Relaxed structures from a DFT study of Ti on Hf's site next to Y on Hf's site in HfZrO4 (Pc); polar orthorhombic phase, Hf and Zr in alternate (001) planes

They can include metastable forms, forms that only their symmetry keeps from distorting, and reference structures, such as a clean host or a free molecule. Many lattices were held, and may come from another functional. Learned potentials proposed many of the starting structures, and made any amorphous part.

A supercell with the defect (22 Hf, 96 O, 1 Ti, 1 Y and 24 Zr atoms, charge -1), relaxed in r2SCAN:
144
Lattice="-5.2731 -10.1022 5.0861 -5.25 5.0511 -10.1482 5.2808 -5.0511 -10.1641" pbc="T T T"
Zr -0.136 -1.197 -17.765
O -1.379 0.193 -16.462
O -1.449 -4.936 -16.434
O -0.718 -2.222 -15.951
Ti -2.359 -6.301 -15.187
Hf 0.184 -3.894 -15.226
Hf -2.435 -1.17 -15.225
O -3.765 -5.289 -14.045
O -3.816 -0.191 -13.956
O -1.186 0.194 -13.953
O -1.165 -4.866 -13.948
O -1.917 -7.217 -13.49
O -4.551 -2.92 -13.404
O 0.696 -2.891 -13.426
O -1.928 -2.173 -13.419
O -4.516 -7.931 -13.217
Zr -2.764 -8.921 -12.666
Zr -5.399 -6.227 -12.687
Zr -0.127 -6.234 -12.7
Zr -2.757 -3.908 -12.734
Zr 2.496 -3.866 -12.692
Zr -0.142 -1.187 -12.692
Zr -2.77 1.193 -12.677
O -4.029 -10.299 -11.384
O -1.382 -9.927 -11.411
O -4.008 -5.251 -11.429
O 1.212 -5.239 -11.406
O -1.395 -4.865 -11.41
O 3.806 -4.936 -11.45
O -4.024 -0.196 -11.402
O -1.398 0.191 -11.403
O -0.723 -7.262 -10.901
O -3.338 -2.867 -10.868
O 1.911 -2.85 -10.883
O -5.967 -2.2 -10.872
O -0.713 -2.191 -10.866
O -3.307 -7.94 -10.782
O -5.972 -7.227 -10.841
O -3.338 2.184 -10.844
Hf -2.455 -11.278 -10.158
Hf -5.079 -8.925 -10.151
Hf 0.197 -8.937 -10.17
Hf -5.061 -3.877 -10.16
Hf 0.185 -3.876 -10.16
Hf -2.448 -1.18 -10.155
Hf -2.434 -6.225 -10.148
Hf 2.81 -6.246 -10.14
Hf -5.074 1.163 -10.135
O -3.84 -10.297 -8.877
O -1.21 -9.893 -8.903
O -3.83 -5.239 -8.898
O 1.418 -5.242 -8.892
O -6.46 -4.853 -8.882
O -1.195 -4.858 -8.889
O -3.824 -0.202 -8.877
O -6.45 0.178 -8.855
O -1.191 0.186 -8.889
O 4.003 -4.932 -8.837
O -1.951 -12.277 -8.377
O 0.698 -7.921 -8.379
O -7.175 -2.18 -8.358
O -4.588 -7.93 -8.324
O 3.332 -7.267 -8.345
O -7.208 -7.202 -8.322
O -1.934 -7.193 -8.321
O -4.565 -2.888 -8.333
O 0.713 -2.878 -8.348
O -1.927 -2.169 -8.341
O -4.565 2.152 -8.329
Zr -0.164 -11.261 -7.627
Zr 2.474 -8.954 -7.589
Zr -2.795 -8.902 -7.628
Zr -5.412 -6.224 -7.605
Zr -0.135 -6.237 -7.612
Zr -8.03 -3.864 -7.616
Zr -2.774 -3.868 -7.616
Zr 2.494 -3.879 -7.626
Zr -5.421 -1.196 -7.579
Zr -0.139 -1.18 -7.62
Zr -2.781 1.184 -7.61
O 1.147 -10.201 -6.405
O -9.213 -5.254 -6.352
O -4.051 -10.278 -6.325
O -1.449 -9.833 -6.338
O -4.021 -5.236 -6.336
O 1.238 -5.227 -6.332
O -6.64 -4.818 -6.315
O -1.393 -4.845 -6.33
O -4.042 -0.184 -6.321
O -1.398 0.19 -6.33
O -0.779 -12.174 -5.88
O -3.368 -7.888 -5.786
O 1.902 -7.879 -5.797
O -5.991 -7.231 -5.787
O -0.709 -7.224 -5.782
O -3.345 -2.849 -5.795
O 1.922 -2.849 -5.794
O -8.507 -2.654 -5.799
O -0.709 -2.192 -5.798
O -3.361 2.192 -5.791
O -5.953 -2.16 -5.725
Hf -2.458 -11.248 -5.101
Hf -5.093 -8.917 -5.07
Hf 0.178 -8.936 -5.097
Hf -7.722 -6.205 -5.067
Hf -2.441 -6.222 -5.083
Hf -5.072 -3.878 -5.065
Hf 0.187 -3.87 -5.074
Hf -2.437 -1.174 -5.071
Y 0.145 -13.924 -5.044
O -3.836 -10.282 -3.802
O -1.203 -9.913 -3.82
O -3.823 -5.239 -3.817
O -6.454 -4.866 -3.802
O -1.188 -4.87 -3.808
O -3.818 -0.194 -3.802
O -1.186 0.187 -3.811
O -9.058 -5.278 -3.74
O -1.903 -12.303 -3.314
O -4.565 -7.934 -3.259
O -7.189 -7.236 -3.257
O -1.933 -7.217 -3.265
O -4.561 -2.891 -3.255
O 0.697 -2.879 -3.261
O -1.921 -2.183 -3.283
Zr -2.783 -8.915 -2.535
Zr -0.139 -6.252 -2.541
Zr -5.418 -6.239 -2.531
Zr -2.772 -3.871 -2.539
Zr -0.141 -1.17 -2.511
O -4.037 -10.286 -1.253
O -1.401 -9.908 -1.255
O -4.03 -5.248 -1.265
O -1.397 -4.864 -1.247
O -3.354 -7.904 -0.709
O -5.99 -7.246 -0.705
O -3.361 -2.861 -0.733
O -0.714 -2.202 -0.7
Hf -2.458 -11.27 0.005
Hf -5.089 -8.924 0.013
Hf -2.447 -6.224 0.001
O -3.833 -5.236 1.239
O -3.837 -10.275 1.254
O -4.573 -7.931 1.837
